Simulation summary

nitrogen substituting for oxygen in amorphous InGaZnO4 generated with a cooling rate of 270 K/ps, on O site, pre-defect bond distances to Zn/In/In = 1.93/2.06/2.13 Å by DFT-r2SCAN (remark: a learned potential made the glass; not checked against measurements, and a related check on crystals missed; one site in one model) => reaction energy ΔE for V_O (charge 0) + ½N2 → filled site (charge -1) with E_F at the conduction band minimum (negative if favourable) 1.48 eV, reaction energy ΔE for V_O (charge +2) + ½N2 → filled site (charge -1) with E_F at the conduction band minimum (negative if favourable) 2.13 eV